Within PBEsol, monoclinic ordered Na1.5Li0.5BF5 [#12] (remark: doubtful: the cell and its end members may not have kept one structure) is found to have an energy of mixing ΔE_mix (reference states: Li2BF5 and Na2BF5, both in space group I41/amd) of -2.055 meV/atom.